First-principles data

Task: estimate the r2SCAN result for tetragonal As4La2NiPd3 (space group P-4m2).
Answer: formation energy -1.0 eV/atom

Q: What does r²SCAN+rVV10 give for monoclinic Br2Cl6K (space group C2/c)?
A: The formation energy is -0.6 eV/atom.

Q: What does r2SCAN give for Cu3Se2S (space group Cmcm)?
A: The formation energy is -0.2 eV/atom.

Q: What does r²SCAN+rVV10 give for VS2 (space group P63/mmc)?
A: The formation energy is -1.0 eV/atom.